r²SCAN run on LuBiO4 [I4_1/a] (remark: elastically unstable) finished: elastic stiffness C11 = 287 GPa, elastic stiffness C12 = 120 GPa, elastic stiffness C13 = 71.1 GPa, elastic stiffness C33 = 230 GPa, elastic stiffness C44 = 28.7 GPa, elastic stiffness C66 = 0.4 GPa
r²SCAN run on Co4IrS8 [C2/m] finished: elastic stiffness C44 = 76.7 GPa, elastic stiffness C55 = 55.8 GPa, elastic stiffness C66 = 57.2 GPa, elastic stiffness C15 = 1.3 GPa, elastic stiffness C25 = 0.8 GPa, elastic stiffness C35 = 4.5 GPa